Calculations on an indium substitutional on silicon (next to 4 Ge, 5 Si, 3 Ta and 2 Ti) in Ti2Ta2Ge3Si5 in C2 (1-in-10 replacement) with MS1 (remark: doubtful: it includes the strain energy of another functional's geometry) yield a substitution energy of 0.95 eV.

Calculations on As substituting for Ti in 1T-TiSe2 in P-3m1 (1 in 9) with rVV10 yield a density of states within about 0.4 eV of the Fermi level of 0.306 states/eV per atom.

With HSE06, we obtain for a copper substitutional on palladium in Ba5Pd2Sn in Fmmm (1-in-8 replacement) a theoretical gap between filled and empty levels of 0.000 eV.

Calculations on a (100) thin film of AuIn8Bi2 (around 8 Å in thickness, indices relative to the ordered structure's axes, outermost In exchanged for Ag) with v2-sregTM (remark: doubtful) yield a density of states within about 0.2 eV of the Fermi level of 0.489 states/eV per atom.

With HSE06, we obtain for the (110) surface of PdAsO4 in I41md (4.6 Å film) a work function of 7.70 eV.

Calculations on a (001)-oriented surface of BaZnSn2 in Cmcm (9.5 Å thick) with HSE06 yield a work function of 3.54 eV.

Calculations on a (11-20) thin film of CoCu2Al (approximately 8 Å thick) with LDA yield a work function of 4.25 eV.

Calculations on a strontium substitutional on lanthanum (14-fold site) in LaRhSn2 in C2/m (1-in-8 replacement) with r2SCAN yield a lattice constant a of 17.86 Å, a lattice constant b of 9.704 Å, a lattice constant c of 4.710 Å, a mean distance from the doped site to its 14 nearest neighbours of 3.619 Å and a change in volume per atom of 0.516 %.